Simulation summary

crystal  symmetry  case  theory  remark  result
ordered Ga0.2Al0.8As (100) surface  I-4m2, No. 119  t_film = 6.0 Å  r2SCAN+D4  -  electron affinity 4.93 eV
BiNbO4  P-1  -  PBEsol  -  formation energy -2.18 eV per atom
Ga3AuSc4 (110) surface  P4/mmm, No. 123  t_film = 4.7 Å  r2SCAN  -  mean distance to the nearest neighbour 2.821 Å; distance between the film's outermost nuclei 2.656 Å; shortest distance between two atoms 2.744 Å
CdHg4ZnS6  Cm  -  PBEsol  -  lowest optical phonon at the zone centre (negative if imaginary) 26.17 cm⁻¹
Y4ZnGa3  Pmm2  Si substituting for Ga (site 3 of 3), 1 in 12  r2SCAN  -  substitution energy -0.37 eV
AlIn3PAs3  Pm, No. 6  Al-site Sn, 1/4 substitution  HSE06  doubtful: it includes the strain energy of another functional's geometry  substitution energy 1.76 eV
IrRu2O6  -  (0001) film, ~8 Å slab cut parallel to {111} of the cubic parent structure, with S occupying the outermost O sites  rVV10  -  density of states within about 0.2 eV of the Fermi level 0.578 states/eV per atom
In2BiLaO6  Pmn2_1, No. 31  -  MACE-MPA-0 (machine-learned potential)  -  highest zone-centre vibration of the computed cell 550.9 cm⁻¹; energy of mixing from BiInO3 and LaInO3 in the Pnma structure 1.636 meV/atom